Simulation summary

When trigonal NaLa (space group P-3m1) is calculated with BEEF-vdW, the magnetization M is 0.0 μB per atom.
When KNaHgO2 (space group P4/nmm) is calculated with r2SCAN, the formation energy is -1.2 eV per atom.
When the (001) facet of tetragonal CsSrRh4Ge4 (space group P4/mmm) is calculated with r2SCAN, the surface energy per unit area is 0.3 J/m².
When the (111) surface of IrAuBe2 (space group Fm-3m) is calculated with PBE, the WF is 5.0 eV.
When HfO2: polar orthorhombic HfO2 with 1 C and 3 Si added, and 3 Hf removed, structure 9a39f1 is calculated with PBEsol, the ΔE vs. initial structure is -0.24 eV.
When trigonal calcium iodide (CaI2) (space group P-3m1) is calculated with DD-r²SCANH with spin-orbit coupling, the DD-r²SCANH Eg(min. direct) − Eg(fundamental) is 0.72 eV.
When a hole in MgO under strains of +2% and −1% is calculated with PBEsol+U, the self-trapping energy EST is 0.362 eV, the hopping barrier is 0.417 eV and the optical trap depth is 1.98 eV.
When hexagonal PaIr3B2 (space group P6/mmm) is calculated with r2SCAN, the average volume per atom is 14 A^3/atom.
We ran r2SCAN on monoclinic Mg4PtO6 (space group C2/m) and found that its average volume per atom is 10 A^3/atom.
We ran r2SCAN on hexagonal CaRu3B2 (space group P6/mmm) and found that its average volume per atom is 13 A^3/atom.
When Ir3Ta (AuCu3 prototype, tantalum richness 0.35) is calculated with PBE (five facets), the average surface energy is 2.85 J/m², the exposure percentage of the dominant crystal planes is 55.2 % and the spread in electron work function (EWF) is 213 meV.
We ran r²SCAN+rVV10 on rhombohedral Lu3O3SCl (space group R-3m) (gap: HSE06, wavelength: 589, thickness: 500) and found that its theoretical Kane energy EP of the lowest direct interband transition is 0.00 eV.
When rhombohedral ordered Mg0.8Hg0.2Cl2 (space group R-3m) is calculated with r²SCAN+rVV10, the mass density is 3.17 g/cc, the energy relative to the most stable decomposition products is 15 meV/atom and the E_coh is 3.35 eV per atom.
When cubic NaLi2Sb (space group Fm-3m) is calculated with r²SCAN+rVV10, the average volume per atom is 19 A^3/atom.
When high-temperature barium metasilicate is calculated with r2SCAN, the mass density is 4.41 g/cc, the energy relative to the most stable decomposition products is 15 meV/atom and the E_coh is 6.27 eV per atom. When it is measured, the density is 4.44 g/cm³.
When the (100) facet of B2 thorium monotelluride is calculated with r²SCAN+rVV10, the WF is 4.4 eV.